Formula	Symmetry	Case	Theory	Remark	Formation energy [eV/atom]
scandium gallium yttrium nitride (ScGa2Y3N6)	Cm, No. 8	-	PBEsol	-	-1.21
Fe2AsBr	P-6m2	-	PBEsol	-	0.10
ordered Cd0.5Hg0.5Se	P4/mmm, No. 123	relaxed from orthorhombic Amm2	r2SCAN	-	-0.37
lutetium aluminum oxide (LuAlO3)	C2/m, No. 12	-	PBEsol	doubtful: it includes the strain energy of another functional's geometry	-3.23
CaAgPO4	Cmcm, No. 63	-	RPBE	doubtful: it includes the strain energy of another functional's geometry	-1.96
tungsten molybdenum boride (WMoB)	P3m1, No. 156	-	revTPSS	doubtful: it includes the strain energy of another functional's geometry	-0.17
Co-Ni-Cu compound Co3Ni4Cu	P3m1, No. 156	-	MACE-MPA-0 (machine-learned potential)	-	0.02
C13Si3	P3m1	-	PBEsol	-	0.27
lead cadmium tin telluride (Pb3CdSn2Te6)	Cmmm, No. 65	-	LDA	doubtful: it includes the strain energy of another functional's geometry	-0.28
Ti3Ge2Si	P6_3/mmc, No. 194	-	AM05	doubtful: it includes the strain energy of another functional's geometry	-0.48
tantalum chromium carbide (TaCr4C5)	R-3m, No. 166	-	MS2	doubtful: it includes the strain energy of another functional's geometry	0.23
ordered ZnS0.8Te0.2	I-4m2, No. 119	-	PET-MAD-S 1.6 (machine-learned potential)	-	-0.90
B2NP	C2/m, No. 12	-	r²SCAN+rVV10	-	-0.34
indium gallium aluminum phosphide (InGaAlP3)	P3m1, No. 156	-	AM05	-	-0.36
magnesium ruthenium phosphide (MgRuP2)	R3m, No. 160	-	PET-OMat-S (machine-learned potential)	-	-0.13
sodium cadmium phosphide (NaCdP)	P6_3mc, No. 186	-	PBE	doubtful: it includes the strain energy of another functional's geometry	-0.28
ordered ZnSe0.75Te0.25	Cm, No. 8	-	PBE	doubtful: it includes the strain energy of another functional's geometry	-0.62
lanthanum rhenium silicide (LaRe3Si2)	P6/mmm, No. 191	-	RPBE	doubtful: it includes the strain energy of another functional's geometry	-0.20
scandium manganese aluminum oxide (Sc2MnAlO6)	P4/mmm, No. 123	-	LDA	-	-2.87
europium cobalt molybdenum oxide (Eu2CoMoO6)	Immm, No. 71	-	PBE+U	-	-2.48
Pd2Ni6Ge7Si	Pm, No. 6	-	r2SCAN	-	-0.32
Hf4S3SeTe4	P3m1, No. 156	-	PBE	doubtful: it includes the strain energy of another functional's geometry	-1.27
titanium nickel palladium germanide (Ti3NiPd2Ge3)	Amm2, No. 38	-	AM05	doubtful: it includes the strain energy of another functional's geometry	-0.73
platinum cadmium carbide (PtCdC2)	P4/nmm, No. 129	-	PBE	-	0.88